[HSE06+SOC] orthorhombic ZnSiN2 [Pna21], n-type carriers: thermoelectric power (TEP) at 600 K with doping of 1e+18 per cubic centimetre = -448 uV/K, thermoelectric power (TEP) at 600 K with doping of 1e+19 per cubic centimetre = -255 uV/K, thermoelectric power (TEP) at 600 K with doping of 1e+20 per cubic centimetre = -94 uV/K
[r2SCAN+SOC] tetragonal AlNaH4, hole carriers: thermoelectric power (TEP) at 600 K with doping of 1e+18 per cubic centimetre = 823 uV/K, thermoelectric power (TEP) at 600 K with doping of 1e+19 per cubic centimetre = 625 uV/K, thermoelectric power (TEP) at 600 K with doping of 1e+20 per cubic centimetre = 426 uV/K, thermoelectric power (TEP) at 600 K with doping of 1e+21 per cubic centimetre = 228 uV/K
[r2SCAN+SOC] NiZrGe [Pnma], n-type carriers (remark: The undoped crystal's own electrons and holes change the coefficient by 10 μV/K or more up to 10²¹ per cm³ at 300 K, up to 10²¹ at 600 K and up to 10²¹ at 900 K, and the second set's often at heavier doping and lower temperature too. Those values hang on the overlap, and on giving electrons and holes the same relaxation time. HSE06 gives these bands no gap): thermoelectric power (TEP) at 600 K with doping of 1e+18 per cubic centimetre = -53 uV/K, thermoelectric power (TEP) at 600 K with doping of 1e+19 per cubic centimetre = -54 uV/K, thermoelectric power (TEP) at 600 K with doping of 1e+20 per cubic centimetre = -59 uV/K, thermoelectric power (TEP) at 600 K with doping of 1e+21 per cubic centimetre = -81 uV/K
[HSE06+SOC] MgCd4S5 [I-4], electrons: thermoelectric power (TEP) at 600 K with doping of 1e+18 per cubic centimetre = -380 uV/K, thermoelectric power (TEP) at 600 K with doping of 1e+19 per cubic centimetre = -192 uV/K, thermoelectric power (TEP) at 600 K with doping of 1e+20 per cubic centimetre = -61 uV/K
[HSE06+SOC] Mg2C3 [C2/m], n-type carriers: thermoelectric power (TEP) at 600 K with doping of 1e+18 per cubic centimetre = -571 uV/K, thermoelectric power (TEP) at 600 K with doping of 1e+19 per cubic centimetre = -376 uV/K, thermoelectric power (TEP) at 600 K with doping of 1e+20 per cubic centimetre = -208 uV/K, thermoelectric power (TEP) at 600 K with doping of 1e+21 per cubic centimetre = -83 uV/K
[HSE06+SOC] KIO4 [I41/a], n-type carriers: thermoelectric power (TEP) at 600 K with doping of 1e+18 per cubic centimetre = -539 uV/K, thermoelectric power (TEP) at 600 K with doping of 1e+19 per cubic centimetre = -342 uV/K, thermoelectric power (TEP) at 600 K with doping of 1e+20 per cubic centimetre = -160 uV/K, thermoelectric power (TEP) at 600 K with doping of 1e+21 per cubic centimetre = -47 uV/K
[HSE06+SOC] α-Sn2P2O7, hole carriers: thermoelectric power (TEP) at 600 K with doping of 1e+18 per cubic centimetre = 729 uV/K, thermoelectric power (TEP) at 600 K with doping of 1e+19 per cubic centimetre = 531 uV/K, thermoelectric power (TEP) at 600 K with doping of 1e+20 per cubic centimetre = 334 uV/K, thermoelectric power (TEP) at 600 K with doping of 1e+21 per cubic centimetre = 150 uV/K
[HSE06+SOC] SrB4O6F2 [P-1], n-type carriers: thermoelectric power (TEP) at 600 K with doping of 1e+18 per cubic centimetre = -528 uV/K, thermoelectric power (TEP) at 600 K with doping of 1e+19 per cubic centimetre = -331 uV/K, thermoelectric power (TEP) at 600 K with doping of 1e+20 per cubic centimetre = -150 uV/K
[r2SCAN+SOC] SrIr2P2 [P3221], electrons (remark: The undoped crystal's own electrons and holes change the coefficient by 10 μV/K or more up to 10¹⁸ per cm³ at 300 K, up to 10²⁰ at 600 K and up to 10²⁰ at 900 K, and the second set's often at heavier doping and lower temperature too. Those values hang on the gap, and on giving electrons and holes the same relaxation time. r2SCAN usually makes a gap too narrow. HSE06 gives these bands a gap of 0.51 eV): thermoelectric power (TEP) at 600 K with doping of 1e+18 per cubic centimetre = -63 uV/K, thermoelectric power (TEP) at 600 K with doping of 1e+19 per cubic centimetre = -137 uV/K, thermoelectric power (TEP) at 600 K with doping of 1e+20 per cubic centimetre = -275 uV/K, thermoelectric power (TEP) at 600 K with doping of 1e+21 per cubic centimetre = -125 uV/K
[HSE06+SOC] Mg2Si2As3P [C2], n-type carriers: thermoelectric power (TEP) at 600 K with doping of 1e+18 per cubic centimetre = -454 uV/K, thermoelectric power (TEP) at 600 K with doping of 1e+19 per cubic centimetre = -262 uV/K, thermoelectric power (TEP) at 600 K with doping of 1e+20 per cubic centimetre = -119 uV/K
[HSE06+SOC] MgTi2O5 [Cmc21], holes: thermoelectric power (TEP) at 600 K with doping of 1e+18 per cubic centimetre = 782 uV/K, thermoelectric power (TEP) at 600 K with doping of 1e+19 per cubic centimetre = 584 uV/K, thermoelectric power (TEP) at 600 K with doping of 1e+20 per cubic centimetre = 386 uV/K, thermoelectric power (TEP) at 600 K with doping of 1e+21 per cubic centimetre = 197 uV/K
[r2SCAN+SOC] B [Pnnm], electrons: thermoelectric power (TEP) at 600 K with doping of 1e+18 per cubic centimetre = -656 uV/K, thermoelectric power (TEP) at 600 K with doping of 1e+19 per cubic centimetre = -458 uV/K, thermoelectric power (TEP) at 600 K with doping of 1e+20 per cubic centimetre = -264 uV/K, thermoelectric power (TEP) at 600 K with doping of 1e+21 per cubic centimetre = -96 uV/K
[r2SCAN+SOC] HoPtBi [F-43m], holes (remark: The undoped crystal's own electrons and holes change the coefficient by 10 μV/K or more up to 10¹⁹ per cm³ at 300 K, up to 10²⁰ at 600 K and up to 10²⁰ at 900 K, and the second set's often at heavier doping and lower temperature too. Those values, of which some even have their sign reversed, hang on the overlap, and on giving electrons and holes the same relaxation time. In the DFT code and without spin-orbit coupling, HSE06 gives these bands no gap): thermoelectric power (TEP) at 600 K with doping of 1e+18 per cubic centimetre = -60 uV/K, thermoelectric power (TEP) at 600 K with doping of 1e+19 per cubic centimetre = -48 uV/K, thermoelectric power (TEP) at 600 K with doping of 1e+20 per cubic centimetre = 56 uV/K
[HSE06+SOC] CsIO3 [R3m], hole carriers: thermoelectric power (TEP) at 600 K with doping of 1e+18 per cubic centimetre = 594 uV/K, thermoelectric power (TEP) at 600 K with doping of 1e+19 per cubic centimetre = 396 uV/K, thermoelectric power (TEP) at 600 K with doping of 1e+20 per cubic centimetre = 207 uV/K, thermoelectric power (TEP) at 600 K with doping of 1e+21 per cubic centimetre = 74 uV/K
[HSE06+SOC] MgBa4Si2N6 [Fddd], n-type carriers: thermoelectric power (TEP) at 600 K with doping of 1e+18 per cubic centimetre = -624 uV/K, thermoelectric power (TEP) at 600 K with doping of 1e+19 per cubic centimetre = -426 uV/K, thermoelectric power (TEP) at 600 K with doping of 1e+20 per cubic centimetre = -233 uV/K, thermoelectric power (TEP) at 600 K with doping of 1e+21 per cubic centimetre = -73 uV/K
[r2SCAN+SOC] BaY2Si2O7F2 [P-1], electrons: thermoelectric power (TEP) at 600 K with doping of 1e+18 per cubic centimetre = -609 uV/K, thermoelectric power (TEP) at 600 K with doping of 1e+19 per cubic centimetre = -412 uV/K, thermoelectric power (TEP) at 600 K with doping of 1e+20 per cubic centimetre = -225 uV/K, thermoelectric power (TEP) at 600 K with doping of 1e+21 per cubic centimetre = -88 uV/K
[r2SCAN+SOC] SrBa3Ge2O8 [P-3m1], hole carriers (remark: The holes are so heavy that they may hop rather than move in bands, which the calculation assumes): thermoelectric power (TEP) at 600 K with doping of 1e+18 per cubic centimetre = 851 uV/K, thermoelectric power (TEP) at 600 K with doping of 1e+19 per cubic centimetre = 652 uV/K, thermoelectric power (TEP) at 600 K with doping of 1e+20 per cubic centimetre = 455 uV/K, thermoelectric power (TEP) at 600 K with doping of 1e+21 per cubic centimetre = 261 uV/K
[HSE06+SOC] TaInO4 [C2/m], hole carriers: thermoelectric power (TEP) at 600 K with doping of 1e+18 per cubic centimetre = 779 uV/K, thermoelectric power (TEP) at 600 K with doping of 1e+19 per cubic centimetre = 581 uV/K, thermoelectric power (TEP) at 600 K with doping of 1e+20 per cubic centimetre = 383 uV/K, thermoelectric power (TEP) at 600 K with doping of 1e+21 per cubic centimetre = 193 uV/K
[r2SCAN+SOC] AgBaSeF [P4/nmm], hole carriers: thermoelectric power (TEP) at 600 K with doping of 1e+18 per cubic centimetre = 629 uV/K, thermoelectric power (TEP) at 600 K with doping of 1e+19 per cubic centimetre = 431 uV/K, thermoelectric power (TEP) at 600 K with doping of 1e+20 per cubic centimetre = 241 uV/K, thermoelectric power (TEP) at 600 K with doping of 1e+21 per cubic centimetre = 94 uV/K
[HSE06+SOC] Th3P4-type Th3Sb4, hole carriers: thermoelectric power (TEP) at 600 K with doping of 1e+18 per cubic centimetre = 23 uV/K, thermoelectric power (TEP) at 600 K with doping of 1e+19 per cubic centimetre = 63 uV/K, thermoelectric power (TEP) at 600 K with doping of 1e+20 per cubic centimetre = 186 uV/K, thermoelectric power (TEP) at 600 K with doping of 1e+21 per cubic centimetre = 74 uV/K
[r2SCAN+SOC] ZrTi2Ni9 [R-3m], holes (remark: The undoped crystal's own electrons and holes change the coefficient by 10 μV/K or more up to 10²¹ per cm³ at 300 K, up to 10²¹ at 600 K and up to 10²¹ at 900 K, and the second set's often at heavier doping and lower temperature too. Those values, of which some even have their sign reversed, hang on the overlap, and on giving electrons and holes the same relaxation time. HSE06 gives these bands no gap): thermoelectric power (TEP) at 600 K with doping of 1e+18 per cubic centimetre = -5 uV/K, thermoelectric power (TEP) at 600 K with doping of 1e+19 per cubic centimetre = -5 uV/K, thermoelectric power (TEP) at 600 K with doping of 1e+20 per cubic centimetre = -4 uV/K, thermoelectric power (TEP) at 600 K with doping of 1e+21 per cubic centimetre = 15 uV/K
[HSE06+SOC] AlGaBaO4 [C2], hole carriers: thermoelectric power (TEP) at 600 K with doping of 1e+18 per cubic centimetre = 755 uV/K, thermoelectric power (TEP) at 600 K with doping of 1e+19 per cubic centimetre = 557 uV/K, thermoelectric power (TEP) at 600 K with doping of 1e+20 per cubic centimetre = 360 uV/K, thermoelectric power (TEP) at 600 K with doping of 1e+21 per cubic centimetre = 172 uV/K
[r2SCAN+SOC] SnHgYb [P63mc], n-type carriers (remark: The undoped crystal's own electrons and holes change the coefficient by 10 μV/K or more up to 10²¹ per cm³ at 300 K, up to 10²¹ at 600 K and up to 10²¹ at 900 K, and the second set's often at heavier doping and lower temperature too. Those values hang on the overlap, and on giving electrons and holes the same relaxation time. r2SCAN can close a real gap): thermoelectric power (TEP) at 600 K with doping of 1e+18 per cubic centimetre = -70 uV/K, thermoelectric power (TEP) at 600 K with doping of 1e+19 per cubic centimetre = -70 uV/K, thermoelectric power (TEP) at 600 K with doping of 1e+20 per cubic centimetre = -69 uV/K, thermoelectric power (TEP) at 600 K with doping of 1e+21 per cubic centimetre = -60 uV/K
[r2SCAN+SOC] HfZrS6 [Pm], electrons: thermoelectric power (TEP) at 600 K with doping of 1e+18 per cubic centimetre = -606 uV/K, thermoelectric power (TEP) at 600 K with doping of 1e+19 per cubic centimetre = -408 uV/K, thermoelectric power (TEP) at 600 K with doping of 1e+20 per cubic centimetre = -213 uV/K, thermoelectric power (TEP) at 600 K with doping of 1e+21 per cubic centimetre = -78 uV/K
[HSE06+SOC] InYLa2O6 [P21/c], n-type carriers: thermoelectric power (TEP) at 600 K with doping of 1e+18 per cubic centimetre = -487 uV/K, thermoelectric power (TEP) at 600 K with doping of 1e+19 per cubic centimetre = -292 uV/K, thermoelectric power (TEP) at 600 K with doping of 1e+20 per cubic centimetre = -122 uV/K
[HSE06+SOC] Hg3O2Cl2 [P21/c], hole carriers: thermoelectric power (TEP) at 600 K with doping of 1e+18 per cubic centimetre = 760 uV/K, thermoelectric power (TEP) at 600 K with doping of 1e+19 per cubic centimetre = 562 uV/K, thermoelectric power (TEP) at 600 K with doping of 1e+20 per cubic centimetre = 365 uV/K, thermoelectric power (TEP) at 600 K with doping of 1e+21 per cubic centimetre = 176 uV/K
[r2SCAN+SOC] TaCuSrS4 [P21/m], hole carriers: thermoelectric power (TEP) at 600 K with doping of 1e+18 per cubic centimetre = 748 uV/K, thermoelectric power (TEP) at 600 K with doping of 1e+19 per cubic centimetre = 550 uV/K, thermoelectric power (TEP) at 600 K with doping of 1e+20 per cubic centimetre = 354 uV/K, thermoelectric power (TEP) at 600 K with doping of 1e+21 per cubic centimetre = 172 uV/K
[HSE06+SOC] AlIn2Sb3 [I-4m2], n-type carriers: thermoelectric power (TEP) at 600 K with doping of 1e+18 per cubic centimetre = -241 uV/K, thermoelectric power (TEP) at 600 K with doping of 1e+19 per cubic centimetre = -147 uV/K, thermoelectric power (TEP) at 600 K with doping of 1e+20 per cubic centimetre = -133 uV/K
[r2SCAN+SOC] Zn2SiO4 phase II, n-type carriers: thermoelectric power (TEP) at 600 K with doping of 1e+18 per cubic centimetre = -451 uV/K, thermoelectric power (TEP) at 600 K with doping of 1e+19 per cubic centimetre = -257 uV/K, thermoelectric power (TEP) at 600 K with doping of 1e+20 per cubic centimetre = -96 uV/K
[HSE06+SOC] RbBF4 [Pnma], n-type carriers: thermoelectric power (TEP) at 600 K with doping of 1e+18 per cubic centimetre = -510 uV/K, thermoelectric power (TEP) at 600 K with doping of 1e+19 per cubic centimetre = -314 uV/K, thermoelectric power (TEP) at 600 K with doping of 1e+20 per cubic centimetre = -136 uV/K
[HSE06+SOC] Sr4As2O [I4/mmm], hole carriers: thermoelectric power (TEP) at 600 K with doping of 1e+18 per cubic centimetre = 621 uV/K, thermoelectric power (TEP) at 600 K with doping of 1e+19 per cubic centimetre = 423 uV/K, thermoelectric power (TEP) at 600 K with doping of 1e+20 per cubic centimetre = 231 uV/K, thermoelectric power (TEP) at 600 K with doping of 1e+21 per cubic centimetre = 89 uV/K
[r2SCAN+SOC] GaMg2CuSe4 [I-42m], n-type carriers: thermoelectric power (TEP) at 600 K with doping of 1e+18 per cubic centimetre = -361 uV/K, thermoelectric power (TEP) at 600 K with doping of 1e+19 per cubic centimetre = -177 uV/K, thermoelectric power (TEP) at 600 K with doping of 1e+20 per cubic centimetre = -71 uV/K